{"formula": "ordered Mg0.5Zn0.5O", "sg": "P3m1, no. 156", "case": "neutral point defect Cu_i, 36-atom simulation cell, with respect to the elemental phases", "xc": "PBE", "E_form [eV]": 3.88}
{"formula": "Nb3CN2", "sg": "P-6m2, no. 187", "case": "neutral point defect V_N, 24-atom simulation cell, with respect to the elemental phases", "xc": "r2SCAN", "E_form [eV]": 4.13}
{"formula": "La2NiSi3", "sg": "P-6m2", "case": "neutral Ni vacancy, 24-atom cell, from the pure elements", "xc": "PBE", "remark": "doubtful: it includes the strain energy of another functional's geometry", "E_form [eV]": 1.11}
{"formula": "TiNbCo4", "sg": "F-43m", "case": "neutral Nb vacancy, 24-atom cell, from the pure elements", "xc": "PBEsol", "E_form [eV]": 2.80}
{"formula": "ordered Sn0.5Si0.5C", "sg": "P3m1, no. 156", "case": "neutral point defect V_Sn (site 3 of 3), 36-atom simulation cell, with respect to the elemental phases", "xc": "RPBE", "remark": "doubtful: it includes the strain energy of another functional's geometry", "E_form [eV]": 5.22}
{"formula": "Sc5Si3", "sg": "P63/mcm, no. 193", "case": "neutral point defect V_Si, 32-atom host supercell, Sc-rich regime", "xc": "PET-OMat-S (machine-learned potential)", "E_form [eV]": 0.99}
{"formula": "ordered MoS1.75Se0.25", "sg": "Pm, no. 6", "case": "neutral point defect V_S (site 5 of 7), 24-atom simulation cell, with respect to the elemental phases", "xc": "PBE", "remark": "doubtful: it includes the strain energy of another functional's geometry", "E_form [eV]": 3.01}
{"formula": "ordered Mg0.25Cd0.75Te", "sg": "P3m1, no. 156", "case": "neutral point defect V_Te (site 1 of 4), 32-atom simulation cell, with respect to the elemental phases", "xc": "PBE+D3", "remark": "doubtful: it includes the strain energy of another functional's geometry", "E_form [eV]": 2.81}